Computed values

At the MACE-MPA-0 (machine-learned potential) level, YAuO (space group No. 129) shows a cell volume per atom of 18.1 A^3/atom. According to MS1, Zr substituting for Y in KYIn2Cl6 (space group R3) (1 in 4) (remark: doubtful: it includes the strain energy of another functional's geometry) has a substitution energy E_sub of 3.03 eV. At the r²SCAN level, ordered Si1.5Ge0.5C (space group No. 8) shows a cell volume per atom of 13.7 A^3/atom. According to HSE, a (10-10) slab of MgVN2 (space group No. 166) (4.2 Å thick film) has a calculated bandgap energy of 0.00 eV. According to MACE-MPA-0 (machine-learned potential), Ti4CoAg (space group No. 123) has a Hill-averaged shear modulus GH of 52.65 GPa, a VRH-averaged elastic modulus E of 140.6 GPa, an elastic constant C11 of 230.3 GPa, an elastic constant C12 of 88.17 GPa, an elastic constant C13 of 113.7 GPa and an elastic constant C33 of 190.1 GPa. According to GGA-PBEsol, a (110) slab of Ti4TaAl5 (space group No. 10) (7.7 Å thick film) has a workfunction of 3.89 eV. According to r²SCAN, the (11-20) surface of BaIrGaO6 (space group P312) (5.2 Å film) has an EA of 5.02 eV. At the HSE03 level, Pb2CdSn2S5 (space group No. 166) shows a calculated bandgap energy of 0.52 eV. According to MACE-MPA-0 (machine-learned potential), O substituting for C (site 1 of 5) in SiC (space group P3m1) (1 in 35) has a substitution energy E_sub of -1.23 eV. According to HSE, I substituting for Cl in CaYO2Cl (space group C2/m) (1 in 6) has a substitution energy E_sub of 1.19 eV. At the GGA-PBEsol level, a (100) slab of CsGdTe4 (space group No. 125) (13.5 Å thick film) shows a largest local spin magnetic moment μ_spin of 6.986 Bohr magnetons. At the r²SCAN level, the (100) surface of Cs2PbF2Cl2 (space group I4/mmm) (7.3 Å film) shows an EA of 1.31 eV. According to HSE, a neutral Cs monovacancy (V_Cs) in CsMgInAs2 (space group No. 12) (30-atom host supercell) has a calculated maximum bandgap in the neighbourhood of the Fermi energy of 1.373 eV and a calculated energy gap between occupied and unoccupied states of 0.000 eV. At the HSE level, a Co dopant on a Rh site (Co_Rh) in NbRhSi (space group No. 62) (1 out of 8) (remark: doubtful: it includes the strain energy of another functional's geometry) shows a substitution energy E_sub of 1.50 eV. At the GGA-PBEsol level, a Zn dopant on a Pd site (Zn_Pd) in Sc4RhPd2In (space group No. 166) (1 out of 8) shows a substitution energy E_sub of 0.93 eV. At the Stillinger-Weber (force field) level, Cd2HgSeTe2 (space group No. 36) shows a Hill-averaged shear modulus GH of 19.98 GPa, a VRH-averaged elastic modulus E of 52.26 GPa, an isotropic Poisson ratio (VRH) of 0.308, a speed of sound (longitudinal, polycrystalline) of 3.300 km s⁻¹, an isotropic aggregate VS of 1.738 km s⁻¹ and a Debye temperature derived from elastic moduli of 182.6 K.